C2H6I5SeTa in Cmc2_1 | rVV10 | volume 24.3 Å³/atom
PtPdNi2SiGe3 in Pm, -2.4% uniaxial strain parallel to [001] | optB88-vdW | volume 15.1 Å³/atom
TaMo8 in I4/mmm | SevenNet-0 (machine-learned potential) | volume 16.2 Å³/atom
TiBi in P2_13 | PET-OMAD-S (machine-learned potential) | volume 21.0 Å³/atom
Rh5Ge in C2/m, +3% (001) biaxial strain | MACE-MPA-0 (machine-learned potential) | volume 14.6 Å³/atom
TaNb2Al12 in Cm | r²SCAN | volume 16.7 Å³/atom
HfV2C2 in R-3m | MACE-MPA-0 (machine-learned potential) | volume 11.6 Å³/atom
Ca4Au4AsPBi2 in P3m1 | PBEsol | volume 22.9 Å³/atom